Computed values

HSE06 run on diamond (carbon), Co_C defect finished: distance from the Co atom to its nearest neighbour, C (charge +1) = 1.72 Å, displacement of the Co atom from the lattice site (charge +1) = 0.02 Å, distance from the Co atom to its nearest neighbour, C (charge 0) = 1.73 Å, displacement of the Co atom from the lattice site (charge 0) = 0.09 Å, distance from the Co atom to its nearest neighbour, C (charge -1) = 1.74 Å, displacement of the Co atom from the lattice site (charge -1) = 0.05 Å
r²SCAN run on 4H-carborundum in P6₃mc, Coᵢ defect finished: distance from the Co atom to its nearest neighbour, C (charge +3) = 2.10 Å, distance from the Co atom to its nearest neighbour, C (charge +2) = 2.10 Å, distance from the Co atom to its nearest neighbour, C (charge +1) = 2.11 Å, distance from the Co atom to its nearest neighbour, C (charge -1) = 2.00 Å